DFT results

Fr2Nd2MgCdPo6 (space group P3m1) was studied in r²SCAN+rVV10, where its shear modulus equals 11 GPa and its Young's modulus equals 29 GPa. Within DFT (r2SCAN), CaSn₃ (space group No. 221) is found to have a shear modulus of 27 GPa and a Young's modulus of 69 GPa. CoIBr (space group No. 24) was studied in r²SCAN+U, where its shear modulus equals 6 GPa and its Young's modulus equals 14 GPa. Within DFT (r2SCAN), Cr₃PtN (space group No. 115) is found to have a shear modulus of 94 GPa and a Young's modulus of 238 GPa.